Ni4LaSrSi2 (space group P-6m2) by DFT (r2SCAN) -> volume-normalised absorption cross-section of a small spherical particle in water over 400–700 nm 23 μm²/μm³, volume-normalised absorption cross-section of a small spherical particle in water over 700–1350 nm 6.5 μm²/μm³